MgNi4P2 (space group P42/mnm), substitutional Al on the Mg site (Al_Mg), 1-in-4 replacement
functional: v2-sregTM
density of states within about 0.4 eV of the Fermi level: 0.531 states/eV per atom

ScHf6N8 (space group Fm-3m), neutral B interstitial, 60-atom cell
functional: DFT (r2SCAN)
remark: doubtful
density of states within about 0.4 eV of the Fermi level: 0.172 states/eV per atom

Sc3Si5 (space group P31m), neutral interstitial Sc (Sc_i), periodic cell with 24 atoms
functional: DFT (r2SCAN)
remark: doubtful: the average over energy may be far from the value at the Fermi level itself, and can even change the other way
density of states within about 0.4 eV of the Fermi level: 0.403 states/eV per atom

AgInSeTe (space group R3m), As substituting for Te, 1 in 7
functional: SG4
density of states within about 0.4 eV of the Fermi level: 0.282 states/eV per atom